Computed values

2D TiOBr2 (monolayer, NbOI2 prototype) (in a form with the cell's two metals shifted opposite ways, on its own relaxed lattice) was studied in DFT (PBEsol) (remark: not checked against measurements), where its relative energy vs. the polar state equals 5.33 meV per 8-atom cell.
Within r2SCAN meta-GGA, an O atom (bonded to 2 In, 1 Ga and 1 Zn; 3.34 Å from the defect) at an O vacancy (charge 0; the missing O was bonded to 4 In; nearest metals In at 2.0 Å, In at 2.1 Å, In at 2.2 Å, In at 2.6 Å and Ga at 3.5 Å) in amorphous In-Ga-Zn-O (In:Ga:Zn = 3:1:2) (remark: such values missed their lab check; a learned potential made the glass; includes a lasting rearrangement of the glass) is found to have a ¹⁷O quadrupole coupling C_Q (eQV_zz/h) of -2.60 MHz and a η (EFG) of 0.68.
Within PBEsol on rescaled r²SCAN geometries (VASP), B_C at the (111) intrinsic stacking fault in carbon (space group Fd-3m, no. 227) (q = 0, impurity together with the carrier it contributes, as at high dopant concentration) (remark: not checked against measurements) is found to have a segregation energy at the site closest to the fault plane (negative = bound) of -0.197 eV.
Within r²SCAN+rVV10//rev-vdW-DF2, the elementary step Ta(NH2)(HI)I4(ad) → Ta(NH2)I4(ad) + HI(ad) on ε-TaN(10-11) terminated by N atoms (remark: this method puts whole depositions too far uphill) is found to have a ΔE_r (each adsorbed species calculated separately) of -3.54 eV.
The In_Hf-H_i complex in baddeleyite-type hafnia (charge -1, spin 1/2, about C1 symmetry, nucleus: In with 7 O at 2.09 to 2.37 Å, part of the defect, 4.22 Å from the atom with the most spin) was studied in r²SCAN on HSE06 geometries (remark: this charge is never the stable one; the isotropic part lacks core polarization), where its ¹¹⁵In isotropic hyperfine constant equals 4.75 MHz and its ¹¹⁵In anisotropic HF coupling A_aniso (A∥ = A_iso + 2A_aniso) equals 0.19 MHz.
Within PBE0-D3(BJ) on r²SCAN+rVV10 geometries, the reaction Ge-S + NH3 → Ge-NH2 + H-S of one molecule with one Ge-S bond in GeS2 glass (one scissile bond of 2.15 Å selected for a low-lying transition state, with 3 S around the target Ge and 2 Ge around the leaving S, whose other bond is at 105° to it) (remark: barely checked against measurements; a learned potential made the glass; probably about 0.2 eV too low, to judge by coupled cluster on molecules; the highest of 2 saddles) is found to have a TS energy (relative to the isolated molecule and bare glass) of -0.27 eV and a barrier height from the molecule's lowest-energy configuration adjacent to the bond of 1.77 eV.
An O atom (bonded to 3 In; 3.67 Å from the defect) at an O vacancy with one H 2.5 Å away (charge -1; as H on metal; the missing O was bonded to 3 In; the metals nearest to the vacant site are In at 1.7 Å, In at 2.0 Å, In at 2.5 Å, In at 3.3 Å and In at 4.0 Å) in In2O3 in the amorphous phase was studied in r2SCAN meta-GGA (remark: not checked against measurements; a learned potential made the glass; it may ionize in a larger cell; metals trap two of the electrons, and in HSE06 such forms are almost never as stable as charge +1; without the cell's charged background, about 0.2 eV higher per unit of positive charge; with the core hole its sign may differ), where its initial-state O 1s binding energy relative to the average for oxygen in the defect-free film equals -0.44 eV and its initial-state ΔBE(O 1s) vs. the same atom without the defect equals -0.24 eV.
Within r²SCAN on r²SCAN+rVV10 geometries, a surface N atom (bonded to 4 Al, and to W of the adsorbate; 0.8 Å below the adsorbate-free surface's top heavy atom) beside reacted W(NtBu)2(NMe2)2 (split into C10H24N3W (on Al and N) and C2H6N (on Al)) on bare AlN(10-10) (coverage 0.59 per nm²) (remark: other products may be lower) is found to have a ground-state Bader charge of N of -2.36 e and a QTAIM charge of N in the presence of the core hole, including the hole's charge of -1.76 e.
the gas-phase reaction Cr(CO)5(PH3) → Cr(CO)5 + PH3 was studied in a collision-limit estimate on r²SCAN-D4//PBE0-D3(BJ) (remark: not checked against measurements), where its upper-limit estimate of log10(k_∞ / s⁻¹) at T = 200 °C equals 1.2, its upper-limit estimate of log10(k_∞ / s⁻¹) at T = 300 °C equals 4.1 and its upper-limit estimate of log10(k_∞ / s⁻¹) at T = 400 °C equals 6.1.
Within r²SCAN+rVV10 on rev-vdW-DF2 geometries, an ordered monolayer of the aminosilane C10H12F5NSi (O-H* + R-SiMe2(NMe2) → O-SiMe2R* + HNMe2, R = pentafluorophenyl) on (0001) plane of low quartz (α-SiO2) with a silanol number of 9.7 OH/nm² (all geminal) (remark: this kind of calculation missed its lab check; at one density or more, includes a rearrangement of the surface) is found to have a grafting density giving the lowest per-molecule energy (of 1.95, 2.44 and 3.25) of 1.95 molecules/nm².
Within B3LYP-D4/C-PCM, the second transition state in the aqueous cleavage of the Si-N bond of SiH(OH)2-NHSiH3 (a cluster model of silicon nitride) by H2F3⁻ (3 further explicit waters, etchant at 1 mol/L, associative path; at this point: Si-N breaks) is found to have a Si–N distance to the leaving group of 2.384 angstrom and an imaginary frequency magnitude of 119 cm⁻¹.
Within r2SCAN meta-GGA, a Ga atom (bonded to 4 O; 3.29 Å from the defect) at interstitial H (charge +1; as a hydroxyl; nearest metals Ga at 2.4 Å, In at 2.6 Å, Ga at 2.7 Å, Zn at 2.9 Å and Ga at 3.2 Å) in amorphous In-Ga-Zn-O (In:Ga:Zn = 1:3:2) (remark: such values missed their lab check; a learned potential made the glass) is found to have a ⁷¹Ga C_Q of 13.3 MHz and a η (EFG) of 0.55.
Within spin-polarized r²SCAN+rVV10 on geometries relaxed without spin, a polar Pca2_1 ZrO2(001) slab between the Ti faces of two TiN(111) electrodes shorted together (8 cation planes thick, rock-salt TiN strained to fit the film, abrupt single-domain model, polarization counted from cubic fluorite, with 1/2 O added for each outermost cation at its top interface, polarized away from the top interface) (remark: not checked against measurements; includes any change in the interface's reconstruction) is found to have an excess-oxygen formation energy at the initially stoichiometric interface (uncorrected, chemical potential set by O2 at 0 K) of -5.69 eV per O added.
The V_Pt–F complex in platinum dialuminide (space group Fm-3m, no. 225) (F coordinated by 2 Al) was studied in PBEsol on rescaled r²SCAN geometries (remark: not checked against measurements; the lowest interstitial has a host atom off its site, which may take a high barrier to reach; in the undisturbed crystal it would dissolve less, bind to vacancies more strongly and perhaps move faster), where its E_b of interstitial F to the vacancy (no ZPE, E_b > 0 for attraction) equals 1.57 eV and its vacancy trap binding energy for the fluorine interstitial (attraction positive, r2SCAN ZPVE included) equals 1.57 eV.
Within HSE06 hybrid DFT, a Ti_Al center in zinc-blende aluminum arsenide (space group F-43m, no. 216) (total magnetization (μB): 1 for q = 0, 2 for q = -1) (remark: such values missed their lab check) is found to have a lattice relaxation energy in charge state 0, starting from the relaxed structure of charge state -1 of 0.14 eV, a Huang–Rhys factor in charge state 0, starting from the geometry of charge state -1 of 4.9, an effective vibrational energy ħΩ of the charge 0 state along the 0/-1 configuration coordinate of 25 meV, a lattice relaxation energy in charge state -1, starting from the relaxed structure of charge state 0 of 0.13 eV, a Huang–Rhys factor in charge state -1, starting from the geometry of charge state 0 of 4.8 and an effective vibrational energy ħΩ of the charge -1 state along the 0/-1 configuration coordinate of 24 meV.
InGaZnO4:Mn (R3m, 11.1% substitution on the In site, [Mn] = 1.4×10²¹ cm⁻³) (crystal with separate Ga and Zn layers, neutral dopants in a periodic supercell, undoped r2SCAN lattice parameters, without SOC) was studied in LAK on r²SCAN geometries (remark: not checked against measurements; one dopant per cell can't show mixed charge states), where its number of free carriers per dopant atom in the host bands equals 0.00.
Within r2SCAN meta-GGA, H at an interstitial site in amorphous In-Sn oxide (In:Sn = 1:1 at. ratio) (remark: a learned potential made the glass; not checked against measurements; the RPA puts such levels lower in energy) is found to have a standard deviation σ of the site-resolved (+1/-1) charge-state transition levels (hydride centers only at charge -1) of 0.21 eV.
the gas-phase dissociative ionization e⁻ + SnMe3(OMe) → SnMe2(OMe) + CH3⁺ + 2 e⁻ was studied in CCSD(T)//ωB97X-D3(BJ) (remark: not checked against measurements), where its thermodynamic energy threshold E_thr at 0 K equals 12.78 eV.
the acid dissociation [WO2(C2H4O2)2(OH)2] ⇌ [WO2(C2H3O2)2(OH)(H2O)]⁻ + H⁺ in water (ligand, in any protonation state: acetate) was studied in PBE0-D3(BJ)/SMD//B3LYP-D4 with 12 explicit outer waters (remark: the same calculation in ωB97M-V/SMD missed its lab check; the method's mean absolute error on like measurements is 2.2 log units), where its pKa value at 25 °C equals -0.9.
Sn substituting for Ga, with H added, near the a-HfO2/a-InGa3Zn2O8 interface (1.2 Å deep in a-InGa3Zn2O8, measured from interface 1) was studied in TASK (remark: one site in one model; shallow levels aren't counted; includes a wider rearrangement of the stack), where its stable charge q between the valence and conduction band edges of a-InGa3Zn2O8 equals 2 e.
Within r²SCAN+rVV10//rev-vdW-DF2, HCOOH* on (CH3)3CN-precovered Mo(321), 3.0 (CH3)3CN nm⁻² (surface cell area 1.67 nm²) (remark: the same calculation in rev-vdW-DF2 missed its lab check on clean surfaces; the layer rearranges into a lower form than its reference; the search may have missed a lower arrangement of the layer; the clean surface's cell may differ in width) is found to have an E_ads − E_ads(clean surface), positive if weaker of 0.36 eV.
inward diffusion of O on Si/Ti-terminated TiSi2 (C54) (131) (axes a < b < c, the most weakly bound atom of an adsorbed layer of 5.4 O atoms/nm² (4 per cell), with the others left on the surface, from its most stable site on the surface to that up to 2.15 Å deep) was studied in r²SCAN+rVV10 + harmonic transition-state theory on rescaled rev-vdW-DF2 geometries and vibrations (remark: not checked against measurements; a lower route may have been missed; the saddle leads to a state with another adatom moved), where its log₁₀ rate constant (s⁻¹) at 200 °C equals -8.3, its log₁₀ rate constant (s⁻¹) at 300 °C equals -4.6 and its log₁₀ rate constant (s⁻¹) at 400 °C equals -2.0.
Within PBEsol (partly with r²SCAN force constants) + T-matrix and Boltzmann transport, Y on Si's site in 3C-SiC (space group F-43m) (charge +1, 2 unpaired electrons, no free-carrier scattering, 1e20 defects/cm³) (remark: the same calculation in r2SCAN missed its lab check on dopants that give free carriers; the defect's scattering is probably a little low; leaves out scattering by the defect's spin or reorientation; from a small supercell, whose images affect the defect strongly) is found to have an average phonon-defect relaxation rate 1/τ at 2 THz, force-constant change only of 1.6 ns⁻¹, an average phonon-defect relaxation rate 1/τ at 3 THz, force-constant change only of 16 ns⁻¹, an average phonon-defect relaxation rate 1/τ at 4 THz, force-constant change only of 260 ns⁻¹, an average phonon-defect relaxation rate 1/τ at 6 THz, force-constant change only of 230 ns⁻¹, an average phonon-defect relaxation rate 1/τ at 8 THz, force-constant change only of 140 ns⁻¹ and an average phonon-defect relaxation rate 1/τ at 12 THz, force-constant change only of 69 ns⁻¹.
Within DD-PBE0 on HSE06 geometries, Cd on Zr's site in monoclinic ZrO2 (space group P21/c) (charge -1, spin 1/2, about C1 symmetry, nucleus: O with 3 Zr at 2.08 to 2.17 Å and 1 O at 2.39 Å, 2.39 Å from the atom with the most spin) (remark: this charge is never the stable one) is found to have an isotropic ¹⁷O hyperfine constant A_iso of -31.6 MHz, an anisotropic part b of the ¹⁷O hyperfine interaction (A∥ = a_iso + 2b) of -32.2 MHz, a C_Q(¹⁷O) of -2.77 MHz and a spin density integrated over the atom's Voronoi cell of 0.195 electrons.